Relaxed structures from a DFT study of these cases:
- a 2-atom Nb cluster on monolayer MoTe2
- a single Nb adatom on monolayer MoTe2
- a 3-atom Nb cluster on monolayer MoTe2
- a 4-atom Nb cluster on monolayer MoTe2
- a 5-atom Nb cluster on monolayer MoTe2
- a 6-atom Nb cluster on monolayer MoTe2

They can include metastable forms and reference structures, such as a clean host or a free molecule. Learned potentials proposed many of the starting structures, and made any amorphous part.

A slab (Mo16NbTe32, net moment 5 μB), relaxed in r2SCAN+rVV10:
49
Lattice="14.1584 0 0 7.0792 12.2615 0 0 0 22.1" pbc="T T F"
Te 1.768 1.023 1.979
Te 5.311 1.03 1.974
Te 8.848 1.03 1.974
Te 12.391 1.023 1.979
Te 3.537 4.086 1.978
Te 10.621 4.086 1.978
Te 14.159 4.085 1.979
Te 12.381 7.149 1.974
Te 15.936 7.149 1.974
Te 7.079 10.221 1.978
Te 10.612 10.213 1.974
Te 14.158 10.218 1.991
Te 17.705 10.213 1.974
Te 7.079 4.13 2.092
Te 5.347 7.131 2.092
Te 8.812 7.131 2.092
Mo 7.079 0.013 3.777
Mo 5.258 3.043 3.796
Mo 8.9 3.042 3.796
Mo 1.774 3.068 3.775
Mo 12.385 3.068 3.775
Mo 10.664 6.098 3.796
Mo 14.158 6.14 3.765
Mo 17.653 6.098 3.796
Mo 12.377 9.19 3.777
Mo 15.939 9.19 3.777
Mo 8.843 9.252 3.796
Mo 19.474 9.252 3.796
Mo 7.079 12.257 3.775
Mo 10.627 12.257 3.765
Mo 17.691 12.257 3.765
Mo 7.079 6.131 3.946
Te 1.771 1.021 5.56
Te 5.294 0.992 5.579
Te 8.864 0.992 5.579
Te 12.388 1.021 5.56
Te 7.079 3.91 5.647
Te 3.516 4.074 5.601
Te 10.643 4.073 5.601
Te 14.159 4.088 5.56
Te 5.156 7.241 5.647
Te 9.003 7.241 5.647
Te 12.422 7.155 5.579
Te 15.895 7.155 5.579
Te 7.079 10.245 5.601
Te 10.638 10.246 5.579
Te 14.158 10.218 5.56
Te 17.679 10.246 5.579
Nb 7.079 6.131 7.164

A slab (Mo16NbTe32, net moment 1 μB), relaxed in r2SCAN+rVV10:
49
Lattice="14.1584 0 0 7.0792 12.2615 0 0 0 22.1" pbc="T T F"
Te 1.883 1.077 1.839
Te 10.495 4.141 1.81
Te 14.262 4.157 1.84
Te 7.064 10.084 1.81
Te 8.804 7.127 1.862
Te 5.36 1.013 1.97
Te 3.571 4.106 1.98
Te 7.083 4.059 1.988
Te 12.386 7.148 1.955
Te 5.287 7.171 1.988
Te 15.946 7.2 1.97
Te 10.613 10.218 1.955
Te 14.199 10.242 1.961
Te 8.973 0.99 2.123
Te 17.732 10.341 2.123
Te 12.488 1.079 2.35
Mo 12.355 3.507 3.611
Mo 7.445 12.013 3.611
Mo 3.533 0.04 3.727
Mo 7.095 6.14 3.74
Mo 10.523 6.142 3.691
Mo 14.19 6.104 3.727
Mo 8.812 9.108 3.691
Mo 12.417 9.213 3.725
Mo 1.8 3.082 3.757
Mo 5.308 3.051 3.778
Mo 8.883 3.094 3.8
Mo 17.685 6.137 3.778
Mo 5.351 9.212 3.8
Mo 15.923 9.204 3.796
Mo 14.162 12.253 3.797
Mo 10.642 0.014 4.08
Nb 13.207 1.494 5.007
Te 12.356 7.141 5.469
Te 10.593 10.195 5.469
Te 1.8 1.042 5.611
Te 5.288 1.007 5.567
Te 3.549 4.093 5.572
Te 7.074 4.115 5.556
Te 14.191 4.102 5.611
Te 10.631 4.16 5.568
Te 5.331 7.135 5.556
Te 8.843 7.149 5.551
Te 15.904 7.141 5.567
Te 7.148 10.193 5.567
Te 14.131 10.202 5.585
Te 8.732 1.099 5.654
Te 17.706 10.078 5.654
Te 11.682 0.614 6.93

A slab (Mo16NbTe32, net moment 5 μB), relaxed in PBEsol:
49
Lattice="13.9651 0 0 6.9826 12.0942 0 0 0 21.7983" pbc="T T F"
Te 1.743 1.01 1.921
Te 5.238 1.016 1.912
Te 8.728 1.016 1.912
Te 12.222 1.01 1.921
Te 3.489 4.03 1.913
Te 10.476 4.03 1.913
Te 13.965 4.028 1.921
Te 12.212 7.051 1.912
Te 15.718 7.051 1.912
Te 6.983 10.081 1.913
Te 10.467 10.074 1.912
Te 13.965 10.079 1.932
Te 17.463 10.074 1.912
Te 6.983 4.076 2.031
Te 5.276 7.033 2.031
Te 8.69 7.033 2.031
Mo 6.983 0.015 3.725
Mo 1.753 3.028 3.725
Mo 5.184 3.001 3.744
Mo 8.781 3.001 3.744
Mo 12.212 3.028 3.725
Mo 10.52 6.013 3.744
Mo 17.411 6.013 3.744
Mo 13.965 6.056 3.713
Mo 8.722 9.128 3.744
Mo 12.206 9.063 3.725
Mo 15.724 9.063 3.725
Mo 19.209 9.127 3.744
Mo 6.982 12.086 3.725
Mo 10.482 12.09 3.713
Mo 17.449 12.09 3.713
Mo 6.983 6.047 3.894
Te 1.746 1.008 5.518
Te 5.222 0.977 5.538
Te 8.744 0.977 5.539
Te 12.219 1.008 5.518
Te 13.965 4.032 5.518
Te 12.254 7.057 5.539
Te 15.677 7.057 5.538
Te 10.493 10.107 5.539
Te 13.965 10.079 5.516
Te 17.438 10.107 5.539
Te 6.983 3.847 5.596
Te 3.472 4.021 5.564
Te 10.493 4.021 5.564
Te 5.077 7.147 5.596
Te 8.888 7.147 5.596
Te 6.983 10.1 5.564
Nb 6.983 6.047 7.084

A slab (Mo16NbTe32, net moment 5 μB), relaxed in rev-vdW-DF2:
49
Lattice="14.1524 0 0 7.0762 12.2564 0 0 0 22.0907" pbc="T T F"
Te 1.767 1.023 1.965
Te 5.308 1.029 1.956
Te 8.844 1.029 1.956
Te 12.386 1.023 1.965
Te 3.535 4.084 1.958
Te 10.618 4.084 1.958
Te 14.152 4.083 1.965
Te 12.376 7.147 1.956
Te 15.929 7.147 1.956
Te 7.076 10.217 1.958
Te 10.608 10.209 1.956
Te 14.152 10.214 1.977
Te 17.697 10.209 1.957
Te 7.076 4.128 2.075
Te 5.344 7.129 2.075
Te 8.809 7.129 2.075
Mo 7.076 0.015 3.776
Mo 5.254 3.04 3.793
Mo 8.898 3.04 3.793
Mo 1.775 3.068 3.776
Mo 12.377 3.068 3.776
Mo 10.662 6.094 3.793
Mo 14.152 6.138 3.764
Mo 17.643 6.094 3.793
Mo 12.37 9.185 3.776
Mo 15.935 9.185 3.776
Mo 8.839 9.25 3.793
Mo 19.466 9.25 3.793
Mo 7.076 12.249 3.776
Mo 10.623 12.252 3.764
Mo 17.682 12.252 3.764
Mo 7.076 6.128 3.942
Te 1.77 1.021 5.575
Te 5.292 0.991 5.595
Te 8.861 0.991 5.595
Te 12.382 1.021 5.575
Te 3.518 4.074 5.618
Te 10.634 4.074 5.618
Te 14.152 4.087 5.575
Te 12.418 7.151 5.595
Te 15.887 7.151 5.595
Te 7.076 10.237 5.618
Te 10.633 10.243 5.595
Te 14.152 10.214 5.573
Te 17.672 10.243 5.595
Te 7.076 3.906 5.656
Te 5.152 7.239 5.655
Te 9.001 7.239 5.655
Nb 7.076 6.129 7.159

A slab (Mo16Nb2Te32), relaxed in r2SCAN+rVV10:
50
Lattice="14.1584 0 0 7.0792 12.2615 0 0 0 22.1" pbc="T T F"
Te 5.288 1.018 1.987
Te 8.836 1.022 1.959
Te 3.531 4.083 1.985
Te 7.076 4.08 2.003
Te 10.613 4.092 1.953
Te 14.168 4.103 1.977
Te 8.849 7.148 1.964
Te 5.307 7.154 1.992
Te 12.392 7.158 1.982
Te 15.934 7.168 1.998
Te 10.635 10.227 1.975
Te 14.17 10.219 1.997
Te 17.709 10.203 1.97
Te 1.729 0.999 2.09
Te 12.426 1.016 2.083
Te 7.081 10.232 2.063
Mo 7.072 0.017 3.773
Mo 5.29 3.055 3.788
Mo 8.874 3.054 3.776
Mo 15.924 3.112 3.804
Mo 12.375 3.166 3.786
Mo 3.543 6.12 3.783
Mo 7.084 6.141 3.782
Mo 10.61 6.119 3.762
Mo 14.16 6.136 3.78
Mo 8.913 9.165 3.769
Mo 12.384 9.199 3.781
Mo 15.953 9.217 3.791
Mo 19.43 9.181 3.814
Mo 10.645 12.234 3.807
Mo 17.638 12.225 3.759
Mo 7.079 12.214 3.924
Te 12.27 1.121 5.541
Te 5.325 1.022 5.592
Te 8.829 1.015 5.577
Te 1.843 1.087 5.645
Te 3.551 4.102 5.598
Te 7.086 4.08 5.56
Te 10.595 4.123 5.594
Te 14.158 4.123 5.6
Te 5.297 7.113 5.588
Te 8.871 7.128 5.573
Te 12.383 7.153 5.564
Te 15.929 7.164 5.572
Te 7.093 9.999 5.633
Te 10.633 10.201 5.603
Te 14.159 10.225 5.569
Te 17.721 10.253 5.648
Nb 21.115 12.09 7.299
Nb 18.968 12.16 7.912

A slab (Mo16Nb2Te32), relaxed in r2SCAN+rVV10:
50
Lattice="14.1584 0 0 7.0792 12.2615 0 0 0 22.1" pbc="T T F"
Te 1.767 1.024 1.983
Te 5.311 1.019 1.981
Te 8.848 1.027 1.989
Te 12.382 1.027 1.992
Te 3.53 4.074 1.967
Te 10.612 4.092 1.994
Te 14.151 4.09 1.992
Te 12.383 7.151 1.989
Te 15.927 7.151 1.977
Te 7.085 10.233 1.968
Te 10.622 10.218 1.981
Te 14.167 10.213 2.008
Te 17.699 10.219 1.977
Te 7.075 4.101 2.054
Te 5.349 7.13 2.087
Te 8.835 7.149 2.054
Mo 7.081 0.01 3.789
Mo 5.254 3.041 3.792
Mo 8.874 3.046 3.803
Mo 1.773 3.067 3.777
Mo 12.378 3.072 3.787
Mo 10.646 6.119 3.803
Mo 14.161 6.144 3.781
Mo 17.64 6.082 3.785
Mo 12.381 9.191 3.789
Mo 15.953 9.182 3.791
Mo 8.843 9.256 3.792
Mo 19.481 9.271 3.786
Mo 7.08 12.259 3.777
Mo 10.623 12.259 3.774
Mo 17.687 12.253 3.781
Mo 7.133 6.1 3.904
Te 5.231 7.197 5.545
Te 1.766 1.024 5.567
Te 5.293 0.995 5.586
Te 8.859 0.998 5.592
Te 12.388 1.023 5.569
Te 7.049 3.953 5.611
Te 3.512 4.071 5.608
Te 10.627 4.083 5.607
Te 14.157 4.087 5.569
Te 15.915 7.145 5.595
Te 8.949 7.245 5.613
Te 12.414 7.156 5.592
Te 10.634 10.245 5.586
Te 14.166 10.214 5.571
Te 17.697 10.234 5.595
Te 7.08 10.251 5.607
Nb 7.195 6.06 7.422
Nb 5.429 7.063 8.238

A slab (Mo16Nb2Te32, net moment 2 μB), relaxed in r2SCAN+rVV10:
50
Lattice="14.1584 0 0 7.0792 12.2615 0 0 0 22.1" pbc="T T F"
Te 7.052 4.095 1.926
Te 1.759 1.021 1.998
Te 5.292 1.02 1.996
Te 8.816 0.983 1.972
Te 3.552 4.095 1.969
Te 14.205 4.113 2.006
Te 5.325 7.164 2.016
Te 8.849 7.159 1.96
Te 12.408 7.151 1.967
Te 15.938 7.168 1.99
Te 7.074 10.248 1.996
Te 10.621 10.209 2.018
Te 14.138 10.201 2.006
Te 17.695 10.213 1.967
Te 12.36 1.067 2.103
Te 10.642 4.014 2.11
Mo 3.522 0.01 3.796
Mo 8.667 3.002 3.779
Mo 1.827 3.064 3.788
Mo 5.32 3.098 3.77
Mo 3.535 6.124 3.783
Mo 7.117 6.097 3.779
Mo 10.628 6.202 3.753
Mo 14.166 6.17 3.802
Mo 8.825 9.185 3.785
Mo 12.385 9.153 3.807
Mo 15.947 9.203 3.785
Mo 19.463 9.233 3.792
Mo 14.136 12.249 3.787
Mo 17.612 12.197 3.8
Mo 7.095 12.257 3.821
Mo 12.573 3.126 3.897
Te 10.512 4.08 5.443
Te 12.336 0.95 5.614
Te 1.776 1.031 5.606
Te 5.298 1.033 5.57
Te 8.797 0.986 5.603
Te 3.59 4.094 5.584
Te 7.035 4.095 5.624
Te 14.369 4.21 5.621
Te 12.377 7.101 5.644
Te 5.33 7.155 5.55
Te 8.855 7.154 5.582
Te 15.961 7.192 5.584
Te 7.083 10.209 5.602
Te 10.607 10.212 5.574
Te 14.15 10.208 5.579
Te 17.689 10.193 5.616
Nb 12.501 3.274 7.337
Nb 11.307 5.054 7.844

A slab (Mo16Nb2Te32, net moment 2 μB), relaxed in r2SCAN+rVV10:
50
Lattice="14.1584 0 0 7.0792 12.2615 0 0 0 22.1" pbc="T T F"
Te 1.788 1.015 1.992
Te 5.317 1.02 2.001
Te 8.854 1.019 2.008
Te 12.39 1.018 1.996
Te 3.548 4.092 1.997
Te 7.075 4.085 2.008
Te 10.591 4.102 1.959
Te 14.166 4.097 1.994
Te 5.302 7.155 2.01
Te 8.847 7.154 2.006
Te 12.389 7.153 2.002
Te 15.927 7.156 2.005
Te 7.078 10.2 1.981
Te 10.622 10.215 2.002
Te 14.162 10.217 2.015
Te 17.696 10.223 2.009
Mo 12.341 3.102 3.748
Mo 7.08 0.007 3.803
Mo 1.786 3.057 3.782
Mo 5.304 3.061 3.801
Mo 8.861 3.071 3.793
Mo 7.076 6.131 3.797
Mo 10.619 6.116 3.791
Mo 14.158 6.147 3.801
Mo 17.689 6.128 3.803
Mo 8.842 9.202 3.796
Mo 12.383 9.191 3.8
Mo 15.936 9.192 3.807
Mo 19.47 9.205 3.8
Mo 7.103 12.231 3.769
Mo 10.636 12.254 3.795
Mo 17.694 12.257 3.808
Te 1.76 1.018 5.586
Te 5.314 1.021 5.599
Te 8.847 1.029 5.598
Te 12.415 1.049 5.553
Te 3.535 4.084 5.595
Te 7.082 4.086 5.587
Te 10.62 4.084 5.601
Te 14.139 4.066 5.558
Te 5.308 7.155 5.591
Te 8.852 7.151 5.585
Te 12.38 7.152 5.595
Te 15.927 7.153 5.603
Te 7.078 10.221 5.598
Te 10.618 10.212 5.593
Te 14.157 10.218 5.591
Te 17.701 10.216 5.603
Nb 13.992 2.079 7.718
Nb 12.84 2.228 9.382

A slab (Mo16Nb2Te32), relaxed in r2SCAN+rVV10:
50
Lattice="14.1584 0 0 7.0792 12.2615 0 0 0 22.1" pbc="T T F"
Te 7.208 4.222 1.704
Te 3.43 4.138 1.768
Te 10.613 4.056 1.936
Te 5.273 7.207 1.856
Te 8.885 7.205 1.886
Te 15.866 7.163 1.892
Te 14.107 10.087 1.886
Te 17.618 10.242 1.95
Te 7.09 10.28 1.914
Te 1.895 0.993 2.012
Te 12.375 0.995 1.97
Te 14.147 4.03 1.976
Te 12.381 7.131 1.973
Te 10.693 10.212 2.018
Te 8.714 1.015 2.088
Te 5.427 1.1 2.297
Mo 5.375 3.595 3.523
Mo 7.068 6.159 3.61
Mo 17.645 6.153 3.64
Mo 1.825 3.058 3.743
Mo 10.608 6.097 3.729
Mo 14.161 6.102 3.738
Mo 15.87 9.147 3.749
Mo 8.815 9.205 3.704
Mo 19.456 9.232 3.679
Mo 0.038 0.017 3.759
Mo 12.352 3.028 3.759
Mo 8.773 3.238 3.751
Mo 12.437 9.114 3.844
Mo 17.667 12.257 3.758
Mo 14.172 11.824 3.884
Mo 10.706 12.125 3.908
Nb 6.077 1.72 5.04
Te 5.281 7.172 5.419
Te 14.173 4.041 5.519
Te 3.589 4.133 5.491
Te 8.784 7.131 5.456
Te 15.962 7.073 5.518
Te 7.042 10.22 5.514
Te 17.688 10.191 5.511
Te 1.86 1.029 5.586
Te 8.791 1.049 5.564
Te 12.383 0.995 5.556
Te 10.599 4.079 5.559
Te 7.111 4.299 5.613
Te 12.378 7.022 5.564
Te 10.494 9.879 5.71
Te 14.202 9.905 5.821
Nb 12.252 11.848 6.047
Te 5.437 1.545 7.809

A slab (Mo16Nb2Te32), relaxed in PBEsol:
50
Lattice="13.9651 0 0 6.9826 12.0942 0 0 0 21.7983" pbc="T T F"
Te 1.743 1.009 1.923
Te 5.239 1.011 1.926
Te 8.725 1.015 1.921
Te 12.217 1.009 1.927
Te 3.488 4.016 1.901
Te 10.469 4.034 1.928
Te 13.963 4.033 1.927
Te 12.212 7.054 1.921
Te 15.705 7.054 1.906
Te 6.994 10.089 1.901
Te 10.472 10.075 1.926
Te 17.454 10.084 1.906
Te 6.981 4.058 2.004
Te 5.274 7.034 2.04
Te 8.704 7.044 2.003
Te 13.974 10.074 1.951
Mo 6.987 0.015 3.737
Mo 1.756 3.028 3.723
Mo 8.753 3.005 3.745
Mo 12.212 3.028 3.73
Mo 10.503 6.035 3.744
Mo 17.386 5.994 3.73
Mo 13.965 6.061 3.722
Mo 12.208 9.06 3.737
Mo 15.742 9.053 3.737
Mo 19.213 9.157 3.73
Mo 6.983 12.083 3.723
Mo 10.477 12.093 3.723
Mo 17.445 12.088 3.722
Mo 5.192 3.01 3.751
Mo 8.718 9.116 3.751
Mo 7.031 6.019 3.876
Te 1.74 1.011 5.521
Te 5.222 0.981 5.546
Te 8.742 0.986 5.548
Te 12.22 1.008 5.522
Te 13.966 4.032 5.522
Te 5.133 7.115 5.471
Te 12.245 7.054 5.548
Te 10.49 10.105 5.546
Te 13.975 10.073 5.522
Te 6.963 3.883 5.588
Te 3.469 4.023 5.576
Te 10.484 4.026 5.557
Te 15.688 7.046 5.555
Te 8.847 7.146 5.588
Te 6.979 10.101 5.576
Te 17.453 10.102 5.555
Nb 6.994 6.042 7.339
Nb 5.283 7.04 8.13

A slab (Mo16Nb2Te32), relaxed in rev-vdW-DF2:
50
Lattice="14.1524 0 0 7.0762 12.2564 0 0 0 22.0907" pbc="T T F"
Te 3.534 4.073 1.949
Te 7.085 10.224 1.949
Te 1.768 1.022 1.966
Te 5.309 1.023 1.969
Te 8.842 1.026 1.965
Te 12.38 1.023 1.97
Te 7.074 4.109 2.044
Te 10.611 4.088 1.971
Te 14.149 4.088 1.97
Te 8.824 7.14 2.044
Te 15.918 7.149 1.955
Te 12.377 7.15 1.965
Te 10.614 10.212 1.969
Te 14.16 10.21 1.994
Te 17.69 10.217 1.955
Te 5.342 7.13 2.078
Mo 7.08 0.014 3.788
Mo 5.263 3.048 3.798
Mo 8.87 3.044 3.793
Mo 1.776 3.067 3.773
Mo 12.377 3.068 3.78
Mo 10.644 6.117 3.793
Mo 14.151 6.141 3.774
Mo 17.628 6.079 3.784
Mo 8.837 9.239 3.798
Mo 12.373 9.182 3.788
Mo 15.948 9.177 3.788
Mo 19.471 9.271 3.783
Mo 7.077 12.249 3.773
Mo 10.617 12.255 3.774
Mo 17.679 12.251 3.774
Mo 7.121 6.102 3.921
Te 5.213 7.204 5.543
Te 1.763 1.025 5.579
Te 5.292 0.996 5.603
Te 8.858 1.001 5.605
Te 12.383 1.022 5.579
Te 7.057 3.946 5.64
Te 3.515 4.072 5.628
Te 10.625 4.079 5.612
Te 14.152 4.085 5.579
Te 12.407 7.149 5.605
Te 15.899 7.142 5.609
Te 8.957 7.236 5.639
Te 7.076 10.24 5.628
Te 10.629 10.24 5.603
Te 14.16 10.209 5.581
Te 17.686 10.237 5.609
Nb 7.113 6.108 7.447
Nb 5.393 7.109 8.241

A slab (Mo16Nb2Te32, net moment 2 μB), relaxed in PBEsol:
50
Lattice="13.9651 0 0 6.9826 12.0942 0 0 0 21.7983" pbc="T T F"
Te 1.76 1.024 1.924
Te 8.73 0.992 1.894
Te 3.467 4.024 1.94
Te 6.959 4.033 1.893
Te 8.719 7.064 1.881
Te 12.235 7.078 1.92
Te 15.696 7.05 1.936
Te 6.986 10.066 1.903
Te 10.48 10.086 1.934
Te 13.971 10.102 1.95
Te 17.446 10.068 1.927
Te 5.255 1.005 1.954
Te 12.217 1.003 1.987
Te 10.511 4.035 2.004
Te 13.94 4.023 2
Te 5.23 7.047 1.954
Mo 3.484 0.008 3.739
Mo 5.234 3.041 3.732
Mo 8.672 2.99 3.689
Mo 7.018 6.034 3.724
Mo 17.431 6.034 3.745
Mo 10.453 6.152 3.719
Mo 8.717 9.049 3.716
Mo 12.227 9.078 3.739
Mo 15.71 9.062 3.741
Mo 19.205 9.09 3.733
Mo 7.043 12.052 3.721
Mo 17.405 12.072 3.749
Mo 7.024 0.025 3.757
Mo 1.746 3.015 3.769
Mo 12.247 2.98 3.83
Mo 13.957 6.074 3.76
Te 12.229 0.825 5.505
Te 5.24 1.015 5.535
Te 6.982 4.024 5.536
Te 10.374 4.096 5.476
Te 5.247 7.047 5.513
Te 7.005 10.046 5.54
Te 10.466 10.077 5.526
Te 13.969 10.091 5.545
Te 1.751 0.997 5.564
Te 8.778 1.074 5.615
Te 3.506 4.031 5.559
Te 14.015 4.084 5.623
Te 8.712 7.077 5.558
Te 12.209 7.085 5.557
Te 15.715 7.066 5.563
Te 17.443 10.045 5.552
Nb 12.135 2.739 7.377
Nb 10.071 2.869 7.858

A slab (Mo16Nb2Te32, net moment 2 μB), relaxed in rev-vdW-DF2:
50
Lattice="14.1524 0 0 7.0762 12.2564 0 0 0 22.0907" pbc="T T F"
Te 10.591 4.098 1.942
Te 1.785 1.014 1.975
Te 5.312 1.021 1.981
Te 8.851 1.02 1.99
Te 12.385 1.018 1.98
Te 3.545 4.09 1.979
Te 7.073 4.083 1.991
Te 14.158 4.095 1.978
Te 12.383 7.149 1.984
Te 5.301 7.152 1.994
Te 8.846 7.151 1.992
Te 15.921 7.153 1.986
Te 7.074 10.199 1.966
Te 10.616 10.211 1.984
Te 14.155 10.212 1.996
Te 17.69 10.219 1.991
Mo 7.074 0.007 3.797
Mo 1.784 3.055 3.781
Mo 5.301 3.059 3.798
Mo 8.86 3.071 3.792
Mo 12.337 3.099 3.751
Mo 7.073 6.128 3.797
Mo 10.619 6.11 3.79
Mo 14.153 6.145 3.797
Mo 17.682 6.126 3.801
Mo 8.838 9.201 3.796
Mo 12.377 9.187 3.797
Mo 15.93 9.189 3.803
Mo 19.462 9.203 3.8
Mo 7.099 12.228 3.772
Mo 10.63 12.25 3.792
Mo 17.686 12.251 3.806
Te 1.757 1.021 5.604
Te 5.31 1.02 5.612
Te 8.839 1.026 5.608
Te 12.41 1.047 5.57
Te 3.534 4.082 5.608
Te 7.08 4.082 5.601
Te 10.617 4.081 5.618
Te 14.138 4.065 5.57
Te 8.85 7.148 5.598
Te 12.376 7.15 5.61
Te 5.305 7.152 5.605
Te 15.92 7.151 5.617
Te 7.075 10.217 5.614
Te 10.614 10.21 5.607
Te 14.15 10.214 5.603
Te 17.692 10.212 5.618
Nb 13.955 2.121 7.779
Nb 12.756 2.4 9.397

A slab (Mo16Nb3Te32, net moment 1 μB), relaxed in r2SCAN+rVV10:
51
Lattice="14.1584 0 0 7.0792 12.2615 0 0 0 22.1" pbc="T T F"
Te 1.731 1.014 1.91
Te 5.342 1.01 1.916
Te 3.538 4.086 1.897
Te 7.104 4.06 1.906
Te 14.133 4.058 1.911
Te 5.299 7.187 1.908
Te 15.934 7.187 1.916
Te 8.858 1.022 2.022
Te 12.386 1.02 2.018
Te 17.702 10.225 2.022
Te 10.622 4.179 2.111
Te 8.868 7.164 2.089
Te 12.365 7.161 2.085
Te 7.16 10.175 2.111
Te 10.615 10.194 2.085
Te 14.089 10.178 2.088
Mo 3.526 0.14 3.71
Mo 5.316 3.065 3.695
Mo 15.921 3.061 3.697
Mo 6.95 6.055 3.708
Mo 14.273 6.051 3.711
Mo 17.699 6.136 3.695
Mo 0.023 0.041 3.805
Mo 7.059 0.021 3.802
Mo 10.624 0.003 3.823
Mo 8.805 3.075 3.804
Mo 12.434 3.065 3.805
Mo 5.296 9.154 3.804
Mo 15.937 9.167 3.802
Mo 10.617 6.228 3.937
Mo 8.933 9.146 3.938
Mo 12.325 9.158 3.917
Te 5.295 1.098 5.548
Te 3.539 4.087 5.474
Te 15.987 7.103 5.55
Te 8.838 1.029 5.6
Te 12.401 1.029 5.611
Te 1.78 1.105 5.563
Te 7.001 4.058 5.56
Te 10.621 4.057 5.626
Te 14.235 4.055 5.561
Te 5.245 7.099 5.559
Te 7.054 10.235 5.626
Te 14.185 10.233 5.626
Te 17.699 10.204 5.6
Te 8.583 6.999 5.654
Te 12.65 7.009 5.66
Te 10.627 10.517 5.658
Nb 10.616 6.734 7.392
Nb 9.37 8.895 7.39
Nb 11.85 8.886 7.419

A slab (Mo16Nb3Te32, net moment 1 μB), relaxed in r2SCAN+rVV10:
51
Lattice="14.1584 0 0 7.0792 12.2615 0 0 0 22.1" pbc="T T F"
Te 1.745 0.994 1.913
Te 5.309 1.021 1.9
Te 8.873 0.993 1.911
Te 3.549 4.123 1.913
Te 7.067 4.122 1.911
Te 10.582 10.21 1.912
Te 14.194 10.209 1.913
Te 5.311 7.158 2.019
Te 7.074 10.215 2.018
Te 17.704 10.216 2.019
Te 12.389 1.11 2.105
Te 10.636 4.098 2.086
Te 14.137 4.097 2.086
Te 8.925 7.109 2.105
Te 12.387 7.13 2.086
Te 15.858 7.112 2.093
Mo 1.894 2.992 3.711
Mo 8.72 2.99 3.709
Mo 5.309 3.074 3.697
Mo 12.387 9.341 3.711
Mo 10.611 12.257 3.698
Mo 14.166 12.257 3.697
Mo 0.04 0.005 3.804
Mo 10.578 0.007 3.805
Mo 3.551 6.099 3.804
Mo 7.065 6.093 3.805
Mo 5.31 9.197 3.821
Mo 8.873 9.229 3.804
Mo 15.906 9.222 3.803
Mo 12.387 3.157 3.933
Mo 10.697 6.084 3.933
Mo 14.092 6.092 3.922
Te 5.309 1.022 5.474
Te 1.843 0.993 5.559
Te 8.774 0.992 5.559
Te 12.389 0.993 5.629
Te 10.356 3.936 5.649
Te 3.602 4.039 5.556
Te 7.015 4.037 5.558
Te 5.31 7.139 5.603
Te 8.824 7.168 5.629
Te 15.953 7.167 5.628
Te 7.091 10.225 5.605
Te 17.686 10.225 5.603
Te 10.63 10.296 5.559
Te 14.148 10.295 5.556
Te 14.418 3.943 5.652
Te 12.394 7.449 5.652
Nb 12.385 3.67 7.391
Nb 11.141 5.827 7.391
Nb 13.621 5.821 7.41

A slab (Mo16Nb3Te32, net moment 1 μB), relaxed in r2SCAN+rVV10:
51
Lattice="14.1584 0 0 7.0792 12.2615 0 0 0 22.1" pbc="T T F"
Te 1.767 1.031 1.981
Te 5.309 1.029 2.003
Te 8.854 1.031 1.986
Te 12.39 0.997 1.976
Te 3.543 4.109 2.003
Te 7.077 4.111 2.003
Te 10.626 4.073 2.017
Te 14.153 4.074 2.026
Te 5.31 7.151 2.013
Te 8.808 7.165 1.964
Te 15.965 7.165 1.974
Te 7.085 10.213 2.024
Te 10.598 10.226 1.954
Te 14.182 10.226 1.954
Te 17.694 10.212 2.02
Te 12.387 7.109 2.08
Mo 10.625 0.011 3.793
Mo 14.158 0.016 3.793
Mo 12.388 2.986 3.809
Mo 1.798 3.052 3.789
Mo 5.31 3.085 3.792
Mo 8.823 3.058 3.787
Mo 10.45 6.124 3.799
Mo 14.314 6.121 3.807
Mo 7.078 6.156 3.815
Mo 17.702 6.152 3.815
Mo 5.306 9.182 3.807
Mo 8.88 9.18 3.801
Mo 15.901 9.186 3.802
Mo 12.389 9.313 3.75
Mo 10.595 12.247 3.774
Mo 14.178 12.245 3.776
Te 12.38 7.21 5.41
Te 1.784 1.014 5.588
Te 5.307 1.016 5.553
Te 8.837 1.018 5.582
Te 12.39 0.97 5.617
Te 10.62 4.019 5.597
Te 14.156 4.012 5.594
Te 3.548 4.087 5.595
Te 7.073 4.088 5.595
Te 5.311 7.159 5.615
Te 7.09 10.226 5.577
Te 10.624 10.24 5.595
Te 14.152 10.237 5.597
Te 17.688 10.226 5.581
Te 8.809 7.183 5.669
Te 15.975 7.186 5.664
Nb 11.032 6.118 7.548
Nb 13.776 6.128 7.509
Nb 12.402 6.1 9.38

A slab (Mo16Nb3Te32, net moment 1 μB), relaxed in PBEsol:
51
Lattice="13.9651 0 0 6.9826 12.0942 0 0 0 21.7983" pbc="T T F"
Te 5.237 1.008 1.847
Te 1.723 0.983 1.858
Te 8.751 0.982 1.857
Te 3.501 4.064 1.858
Te 6.972 4.063 1.857
Te 10.441 10.072 1.858
Te 13.998 10.071 1.858
Te 12.22 1.082 2.03
Te 10.492 4.042 2.014
Te 13.946 4.041 2.014
Te 8.793 7.018 2.029
Te 12.219 7.033 2.014
Te 15.649 7.019 2.025
Te 5.238 7.059 1.96
Te 6.979 10.076 1.96
Te 17.461 10.077 1.96
Mo 1.862 2.955 3.669
Mo 5.237 3.031 3.653
Mo 8.61 2.955 3.668
Mo 12.219 9.205 3.669
Mo 10.468 12.091 3.654
Mo 13.971 12.091 3.653
Mo 0.036 0.01 3.753
Mo 10.438 0.01 3.753
Mo 3.499 6.013 3.752
Mo 6.974 6.011 3.753
Mo 5.237 9.071 3.771
Mo 8.755 9.097 3.753
Mo 15.686 9.095 3.752
Mo 12.219 3.098 3.857
Mo 10.538 6.01 3.857
Mo 13.904 6.012 3.853
Te 5.237 1.008 5.444
Te 1.815 0.98 5.524
Te 8.658 0.979 5.524
Te 3.551 3.985 5.523
Te 6.923 3.984 5.523
Te 10.485 10.153 5.524
Te 13.955 10.153 5.522
Te 12.22 0.982 5.586
Te 10.227 3.889 5.595
Te 14.21 3.892 5.596
Te 5.237 7.04 5.561
Te 8.706 7.068 5.586
Te 15.733 7.068 5.584
Te 12.222 7.337 5.597
Te 6.995 10.086 5.562
Te 17.444 10.086 5.561
Nb 12.218 3.608 7.353
Nb 10.98 5.754 7.353
Nb 13.455 5.752 7.36
